First-principles data

the aqueous reaction HCl + Zr(OH)3(NHZrF3) → ZrF3Cl + Zr(OH)3(NH2), undissociated molecules at 1 mol/L in pure water, no explicit solvent by DLPNO-CCSD(T)/CBS//B3LYP-D4 plus ωB97M-V/SMD solvation (remark: checked against only a few measurements) => Gibbs energy of reaction at 25 °C -94.5 kJ/mol
the aqueous reaction H2O2 + SiH2(OH)(SiH2SiH3) → H2O + SiH2(OH)(OSiH2SiH3), undissociated molecules at 1 mol/L in pure water, no explicit solvent by ωB97M-V/SMD//B3LYP-D4 (remark: checked against only a few measurements) => Gibbs energy of reaction at 25 °C -523.4 kJ/mol, electronic energy of reaction -541.1 kJ/mol
reaction of HF with SiF3(SiH3) in water to give SiF4 and SiH4, 1 M in pure H2O, no dissociation, no explicit solvent waters by LC-ωPBE-D3(BJ)/SMD//B3LYP-D4 (remark: checked against only a few measurements; the continuum hydrates HF too weakly) => Gibbs energy of reaction at 25 °C -116.1 kJ/mol
the aqueous reaction H2O + [BF(OH)2(OSiH3)]⁻ → [BF(OH)3]⁻ + SiH3(OH), undissociated molecules at 1 mol/L in pure water, no explicit solvent by LC-ωPBE-D3(BJ)/SMD//B3LYP-D4 (remark: checked against only a few measurements) => Gibbs energy of reaction at 25 °C 6.5 kJ/mol
solution-phase reaction H2O + Sc(OH)2(OScF2(H2O))(H2O) → ScF2(OH)(H2O) + Sc(OH)3(H2O) (H2O solvent), 1 M in pure H2O, no dissociation, no explicit solvent waters by ωB97M-V/C-PCM//B3LYP-D4 (remark: checked against only a few measurements) => Gibbs energy of reaction at 25 °C 37.4 kJ/mol
the aqueous reaction H2O + SiH2(GeH3)2 → SiH(OH)(GeH3)2 + H2, undissociated molecules at 1 mol/L in pure water, no explicit solvent by ωB97M-V/C-PCM//B3LYP-D4 (remark: checked against only a few measurements) => Gibbs energy of reaction at 25 °C -51.6 kJ/mol
reaction of H2O with Si(OSiH3)4 in water to give SiH3(OH) and Si(OH)(OSiH3)3, 1 M in pure H2O, no dissociation, no explicit solvent waters by PBE0-D3(BJ)/SMD//B3LYP-D4 (remark: checked against only a few measurements) => Gibbs energy of reaction at 25 °C 8.5 kJ/mol
reaction of H2O2 with Si(GeH3)4 in water to give H2O and Si(GeH3)3(OGeH3), 1 M in pure H2O, no dissociation, no explicit solvent waters by r2SCAN-D4/SMD//B3LYP-D4 (remark: checked against only a few measurements) => Gibbs energy of reaction at 25 °C -389.2 kJ/mol
the aqueous reaction HBr + In(OH)2(SbH2)(H2O) → InBr(OH)2(H2O) + SbH3, undissociated molecules at 1 mol/L in pure water, no explicit solvent by ωB97M-V/C-PCM//B3LYP-D4 (remark: checked against only a few measurements) => Gibbs energy of reaction at 25 °C -48.5 kJ/mol
reaction of H2O2 with SiH(GeH3)(SiH3)2 in water to give H2O and SiH(SiH3)2(OGeH3), 1 M in pure H2O, no dissociation, no explicit solvent waters by DLPNO-CCSD(T)/CBS//B3LYP-D4 plus ωB97M-V/SMD solvation (remark: checked against only a few measurements) => Gibbs energy of reaction at 25 °C -408.9 kJ/mol
the aqueous reaction HCl + Si(OH)3(OSiF3) → SiF3Cl + Si(OH)4, undissociated molecules at 1 mol/L in pure water, no explicit solvent by ωB97M-V/C-PCM//B3LYP-D4 (remark: checked against only a few measurements) => Gibbs energy of reaction at 25 °C 37.7 kJ/mol
step SiF3(N(SiH3)2) + NH2OH → SiF3(ONH2) + SiH3(NHSiH3) in aqueous medium, 1 M in pure H2O, no dissociation, no explicit solvent waters by ωB97M-V/SMD//B3LYP-D4 (remark: checked against only a few measurements) => Gibbs energy of reaction at 25 °C -20.2 kJ/mol, electronic energy of reaction -13.1 kJ/mol
reaction of SiH(OH)(CH3)(SiH3) with HF in water to give SiF(OH)(CH3)(SiH3) and H2, 1 M in pure H2O, no dissociation, no explicit solvent waters by LC-ωPBE-D3(BJ)/SMD//B3LYP-D4 (remark: checked against only a few measurements; the continuum hydrates HF too weakly) => Gibbs energy of reaction at 25 °C -116.5 kJ/mol
solution-phase reaction H2O2 + Zn(OH)(OGa(OH)2(H2O))(H2O)2 → Ga(OH)2(OOH)(H2O) + Zn(OH)2(H2O)2 (H2O solvent), 1 M in pure H2O, no dissociation, no explicit solvent waters by ωB97M-V/C-PCM//B3LYP-D4 (remark: checked against only a few measurements) => Gibbs energy of reaction at 25 °C 96.6 kJ/mol
reaction of H2O2 with Ti(OH)3(NH2) in water to give NH3 and Ti(OH)3(OOH), 1 M in pure H2O, no dissociation, no explicit solvent waters by DLPNO-CCSD(T)/CBS//B3LYP-D4 plus ωB97M-V/SMD solvation (remark: checked against only a few measurements) => Gibbs energy of reaction at 25 °C 12.2 kJ/mol
reaction of H2O2 with GeHF3 in water to give H2O and GeF3(OH), 1 M in pure H2O, no dissociation, no explicit solvent waters by DLPNO-CCSD(T)/CBS//B3LYP-D4 plus ωB97M-V/SMD solvation (remark: checked against only a few measurements) => Gibbs energy of reaction at 25 °C -361.9 kJ/mol
reaction of SiF3(NHSiH3) with NH2OH in water to give SiF3(ONH2) and SiH3(NH2), 1 M in pure H2O, no dissociation, no explicit solvent waters by ωB97M-V/C-PCM//B3LYP-D4 (remark: checked against only a few measurements) => Gibbs energy of reaction at 25 °C -15.4 kJ/mol
the aqueous reaction HF + H4F2O3Si3 (SMILES F[Si]1(F)O[SiH2]O[SiH2]O1) → SiF3(OSiH2OSiH2OH), undissociated molecules at 1 mol/L in pure water, no explicit solvent by r2SCAN-D4/SMD//B3LYP-D4 (remark: checked against only a few measurements; the continuum hydrates HF too weakly) => Gibbs energy of reaction at 25 °C -16.9 kJ/mol
reaction of HF with SiHF2(OH) in water to give SiF3(OH) and H2, 1 M in pure H2O, no dissociation, no explicit solvent waters by ωB97M-V/C-PCM//B3LYP-D4 (remark: checked against only a few measurements) => Gibbs energy of reaction at 25 °C -110.9 kJ/mol
reaction of HF with GeH2F(SiH3) in water to give GeHF2(SiH3) and H2, 1 M in pure H2O, no dissociation, no explicit solvent waters by ωB97M-V/C-PCM//B3LYP-D4 (remark: checked against only a few measurements) => Gibbs energy of reaction at 25 °C -46.0 kJ/mol
the aqueous reaction H2O + SiH2(OH)(SnH3) → SiH2(OH)2 + SnH4, undissociated molecules at 1 mol/L in pure water, no explicit solvent by r2SCAN-D4/SMD//B3LYP-D4 (remark: checked against only a few measurements) => Gibbs energy of reaction at 25 °C -92.4 kJ/mol
aqueous reaction C6H18O3Si3 (SMILES C[Si]1(C)O[Si](C)(C)O[Si](C)(C)O1) + H2O → Si(OH)(CH3)2(OSi(CH3)2(OSi(OH)(CH3)2)), 1 M in pure H2O, no dissociation, no explicit solvent waters by ωB97M-V/C-PCM//B3LYP-D4 (remark: checked against only a few measurements) => Gibbs energy of reaction at 25 °C 18.9 kJ/mol
aqueous reaction H13FSi9 (SMILES F[Si]12[SiH2][SiH]3[SiH2][SiH]([SiH2][SiH]1[SiH2]3)[SiH2]2) + H2O2 → H13FOSi9 (SMILES F[Si]12O[SiH2][SiH]3[SiH2][SiH]([SiH2][SiH]1[SiH2]3)[SiH2]2) + H2O, 1 M in pure H2O, no dissociation, no explicit solvent waters by PBE0-D3(BJ)/SMD//B3LYP-D4 (remark: checked against only a few measurements) => Gibbs energy of reaction at 25 °C -482.0 kJ/mol
reaction H3PO4 + Ge(OH)3(NH2) → NH3 + P(O)(OH)2(OGe(OH)3) in water, 1 M in pure H2O, no dissociation, no explicit solvent waters by PBE0-D3(BJ)/SMD//B3LYP-D4 (remark: checked against only a few measurements) => Gibbs energy of reaction at 25 °C -15.3 kJ/mol
the aqueous reaction CH3C(O)OOH + SiH3(GeH3) → CH3COOH + GeH2(OH)(SiH3), undissociated molecules at 1 mol/L in pure water, no explicit solvent by ωB97M-V/SMD//B3LYP-D4 (remark: checked against only a few measurements) => Gibbs energy of reaction at 25 °C -354.8 kJ/mol, electronic energy of reaction -362.2 kJ/mol
reaction of S(O)2(OH)(OOH) with SiH2(GeH3)2 in water to give H2SO4 and SiH2(GeH3)(OGeH3), 1 M in pure H2O, no dissociation, no explicit solvent waters by ωB97M-V/SMD//B3LYP-D4 (remark: checked against only a few measurements) => Gibbs energy of reaction at 25 °C -440.4 kJ/mol, electronic energy of reaction -443.3 kJ/mol
reaction of SiHF2(GeH3) with H2O in water to give SiF2(OH)(GeH3) and H2, 1 M in pure H2O, no dissociation, no explicit solvent waters by DLPNO-CCSD(T)/CBS//B3LYP-D4 plus ωB97M-V/SMD solvation (remark: checked against only a few measurements) => Gibbs energy of reaction at 25 °C -93.3 kJ/mol
aqueous reaction HF + H9FN6Si4 (SMILES F[Si]12N[SiH]3N[SiH](N[SiH](N3)N1)N2) → H10F2N6Si4 (SMILES N[SiH]1N[SiH]2N[SiH](N1)N[Si](F)(F)N2), 1 M in pure H2O, no dissociation, no explicit solvent waters by DLPNO-CCSD(T)/CBS//B3LYP-D4 plus ωB97M-V/SMD solvation (remark: checked against only a few measurements; the continuum hydrates HF too weakly) => Gibbs energy of reaction at 25 °C -135.7 kJ/mol
reaction of HF with GeH(GeH3)(SiH3)2 in water to give GeHF(SiH3)2 and GeH4, 1 M in pure H2O, no dissociation, no explicit solvent waters by LC-ωPBE-D3(BJ)/SMD//B3LYP-D4 (remark: checked against only a few measurements; the continuum hydrates HF too weakly) => Gibbs energy of reaction at 25 °C -5.0 kJ/mol
the aqueous reaction H3PO4 + SiH3(OSiH3) → P(O)(OH)2(OSiH3) + SiH3(OH), undissociated molecules at 1 mol/L in pure water, no explicit solvent by LC-ωPBE-D3(BJ)/SMD//B3LYP-D4 (remark: checked against only a few measurements) => Gibbs energy of reaction at 25 °C 8.0 kJ/mol
the aqueous reaction CH3COOH + SiF3(NHSiH3) → SiF3(OC(O)(CH3)) + SiH3(NH2), undissociated molecules at 1 mol/L in pure water, no explicit solvent by ωB97M-V/SMD//B3LYP-D4 (remark: checked against only a few measurements) => Gibbs energy of reaction at 25 °C 9.4 kJ/mol, electronic energy of reaction 10.5 kJ/mol
the aqueous reaction Si(NH2)4 + H2SO4 → NH3 + Si(NH2)3(OS(O)2(OH)), undissociated molecules at 1 mol/L in pure water, no explicit solvent by ωB97M-V/C-PCM//B3LYP-D4 (remark: checked against only a few measurements) => Gibbs energy of reaction at 25 °C -120.3 kJ/mol